Simulation summary

## rhombohedral SrLa4Y3Se8 in R-3m
r2SCAN+rVV10 results
unscreened plasma energy of free electrons: 4.44 eV
lowest plasmon: 11.50 eV
plasmonic quality −ε1/ε2 at 633 nm: 0.53
sunlight absorbed by an opaque piece: 42 %
daylight through a 10 nm film: 74 %
width of hyperbolic range: 0.00 eV